Simulation summary

Calculations on CaNi3B2 (No. 191) with GGA-PBEsol yield a heat of formation of -0.38 eV/atom.

Calculations on SrY11Zn2Se10 (P4/nmm) with r²SCAN yield a heat of formation of -1.78 eV/atom.

Calculations on Li3Cd6In3Te4Se8 (No. 81) with r2SCAN+rVV10 yield a heat of formation of -0.78 eV/atom.

With r²SCAN, we obtain for CoNi3Si4 (No. 6) a heat of formation of -0.47 eV/atom.

With r²SCAN, we obtain for Y2Ir3Al9 (Cmcm) a heat of formation of -0.94 eV/atom.

With r²SCAN, we obtain for Zr16Al4C13S7 (No. 156) a heat of formation of -1.16 eV/atom.

With r²SCAN, we obtain for TiAl2 (Cmmm) a heat of formation of -0.47 eV/atom.

Calculations on CsRb2K(TeO3)2 (No. 147) with r2SCAN+rVV10 yield a heat of formation of -1.66 eV/atom.

With r²SCAN, we obtain for Pd16AlBi7 (No. 107) a heat of formation of -0.28 eV/atom.

Calculations on Pm2Zr2O7 (No. 227) with r²SCAN yield a heat of formation of -3.78 eV/atom.

With r2SCAN+rVV10, we obtain for RbBa2Ca2H9 (R-3m) a heat of formation of -0.56 eV/atom.

Calculations on tetragonal Ru2Si3 with r²SCAN yield a heat of formation of -0.59 eV/atom.